{"formula": "monoclinic Be2ScF7", "sg": "C2/m, #12", "xc": "r²SCAN", "density [g/cm³]": 1.93, "energy above competing phases [meV/atom]": 43, "cohesive energy [eV/atom]": 5.54}
{"formula": "tetragonal Fe4RuRh3", "sg": "P4/mmm, #123", "xc": "r²SCAN", "volume [Å³/atom]": 13.5}